Q: What does SevenNet-0 (machine-learned potential) give for rhombohedral ordered Ga0.6Al0.4P0.8Sb0.2 (space group R3m)?
A: The lowest zone-center optical phonon frequency (negative if imaginary) is 35.14 cm^-1.